Calculated properties

When ZrSr₆O₈ (space group Fm-3m) (temperature: 600) is calculated with Boltzmann equation in PET-MAD, on a structure that the potential relaxed and DFT didn't, the mean lattice thermal conductivity κL at 600 K (BTE, machine learning potential) is 2.45 W/m-K, the BTE-calculated κ_latt in the direction of easiest heat flow at 600 K (ML interatomic potential) is 2.45 W/m-K, the smallest principal value of the MLIP-based BTE lattice thermal conductivity tensor at 600 K is 2.45 W/m-K, the lattice thermal conductivity anisotropy ratio κ_max/κ_min at 600 K (BTE, machine-learned potential) is 1.00, the average isotopically pure lattice thermal conductivity at 600 K (BTE, machine-learning potential) is 2.45 W/m-K and the MLIP-predicted mean relative line width of the phonon modes at 600 K from the Peierls-Boltzmann equation is 7.02 %.

We ran Boltzmann equation in PET-OMat, on a structure that the potential relaxed and DFT didn't on CrVO4-type vanadium(III) phosphate (space group Cmcm) (temperature: 600) (remark: without scattering by spins) and found that its mean lattice thermal conductivity κL at 600 K (BTE, machine learning potential) is 7.63 W/m-K, its BTE-calculated κ_latt in the direction of easiest heat flow at 600 K (ML interatomic potential) is 8.84 W/m-K, its smallest principal value of the MLIP-based BTE lattice thermal conductivity tensor at 600 K is 6.97 W/m-K, its lattice thermal conductivity anisotropy ratio κ_max/κ_min at 600 K (BTE, machine-learned potential) is 1.27, its average isotopically pure lattice thermal conductivity at 600 K (BTE, machine-learning potential) is 7.63 W/m-K and its a-axis lattice thermal conductivity at 600 K (BTE, machine-learned potential) is 8.84 W/m-K.

When chromium phosphate (space group Cmcm) (temperature: 600) is calculated with Boltzmann equation in PET-OMat, on a structure that the potential relaxed and DFT didn't, the mean lattice thermal conductivity κL at 600 K (BTE, machine learning potential) is 12.03 W/m-K, the BTE-calculated κ_latt in the direction of easiest heat flow at 600 K (ML interatomic potential) is 14.34 W/m-K, the smallest principal value of the MLIP-based BTE lattice thermal conductivity tensor at 600 K is 10.81 W/m-K, the lattice thermal conductivity anisotropy ratio κ_max/κ_min at 600 K (BTE, machine-learned potential) is 1.33, the average isotopically pure lattice thermal conductivity at 600 K (BTE, machine-learning potential) is 12.07 W/m-K and the MLIP-predicted mean relative line width of the phonon modes at 600 K from the Peierls-Boltzmann equation is 1.85 %.

When yttrium oxysulfide (space group P-3m1) (temperature: 600) is calculated with Boltzmann equation in PET-MAD, on a structure that the potential relaxed and DFT didn't, the mean lattice thermal conductivity κL at 600 K (BTE, machine learning potential) is 6.48 W/m-K, the BTE-calculated κ_latt in the direction of easiest heat flow at 600 K (ML interatomic potential) is 7.18 W/m-K, the smallest principal value of the MLIP-based BTE lattice thermal conductivity tensor at 600 K is 5.08 W/m-K, the lattice thermal conductivity anisotropy ratio κ_max/κ_min at 600 K (BTE, machine-learned potential) is 1.41, the average isotopically pure lattice thermal conductivity at 600 K (BTE, machine-learning potential) is 6.49 W/m-K and the MLIP-predicted mean relative line width of the phonon modes at 600 K from the Peierls-Boltzmann equation is 2.70 %.